Calculated properties

At the r2SCAN+rVV10 level, 1T-HfS₂ (space group P3̄m1) shows a bulk modulus of 39 GPa. When it is measured, the bulk modulus is 31.9 GPa.
According to r2SCAN, rhombohedral Al₂SrAs₂O₇ (space group R32) has a bulk modulus of 72 GPa.
At the PBEsol level, cubic PaC (space group Fm3̄m) shows a bulk modulus of 183 GPa.
According to r2SCAN, cubic Rh₇Ti₄Ge₆ (space group Im3̄m) has a bulk modulus of 193 GPa.
According to r2SCAN, tetragonal ZrBa₆O₈ (space group I4/mmm) has a bulk modulus of 85 GPa.
At the r2SCAN level, orthorhombic Au₄CaSi₂ (space group Cmmm) shows a bulk modulus of 104 GPa.
According to r2SCAN, ScPtSn (space group P-62c) has a bulk modulus of 130 GPa.
According to r2SCAN, orthorhombic Zn₂Na₂Si₂O₇ (space group Ama2) has a bulk modulus of 71 GPa.
At the r2SCAN level, triclinic Rb₃Se₅ (space group P1) shows a bulk modulus of 9 GPa.
At the r2SCAN level, hexagonal Cd₂Ho (space group P6/mmm) shows a bulk modulus of 64 GPa.
According to r2SCAN+rVV10, orthorhombic AuPt₈ (space group Immm) has a bulk modulus of 272 GPa.
At the r2SCAN level, orthorhombic ZnCuPr (space group Pnma) shows a bulk modulus of 67 GPa.
According to r2SCAN, orthorhombic InY₃S₆ (space group Cmc2₁) has a bulk modulus of 67 GPa.
At the r2SCAN level, cubic quadruple perovskite Mn₇PbO₁₂ shows a bulk modulus of 208 GPa.
According to r2SCAN, YPdZn (space group Pnma) has a bulk modulus of 97 GPa.
According to r2SCAN, trigonal Mn₂TmO₆ (space group P3̄1m) has a bulk modulus of 183 GPa.
At the r2SCAN+rVV10 level, rhombohedral Sr₄Se₃ (space group R3̄m) shows a bulk modulus of 35 GPa.
According to r2SCAN, monoclinic V₃BaO₈ (space group P2₁/m) has a bulk modulus of 73 GPa.
At the r2SCAN level, Hf4N3 (space group C2/m) shows a bulk modulus of 232 GPa.
At the r2SCAN level, tetragonal Rh₃Zr₂Li (space group P4/mmm) shows a bulk modulus of 144 GPa.
At the r2SCAN+rVV10 level, antifluorite Li2Te (space group Fm-3m) shows a bulk modulus of 28 GPa.
According to r2SCAN, tetragonal Zn₄O₃S (space group I4̄2m) has a bulk modulus of 126 GPa.
According to r2SCAN, Y3Ni4Ga4 (space group I-43m) has a bulk modulus of 110 GPa.
According to r2SCAN, orthorhombic CrPb₃O₆ (space group Cmc2₁) has a bulk modulus of 46 GPa.